* Fr2CuBrCl6 (I4/mmm): r2SCAN+SOC valence-band spin-splitting energy 0.00 meV, α (VB spin splitting) 0.00 eV Å, conduction-band spin splitting Δ_c 0.00 meV, k-linear conduction-band spin-splitting coefficient 0.00 eV Å